1. ordered MoAs0.5P0.5 (P-6m2): PBEsol lowest optical phonon frequency at Γ (imaginary shown as negative) 193.5 cm^-1
2. V2C (Fd-3m): GFN1-xTB (tight binding) (remark: without LO-TO splitting) top zone-centre optical mode 502 cm^-1
3. HfV2TiSi8 (Cm), +0.5% biaxial strain in the (001) plane: LDA computed band gap E_g 0.00 eV
4. BeTe (F-43m): r2SCAN+D4 Voigt-Reuss-Hill Poisson ratio ν_VRH 0.215, v_L (polycrystal) 4.846 km/s, transverse wave speed c_T in a polycrystalline solid 2.920 km/s, θ_D from the mean sound velocity 340.9 K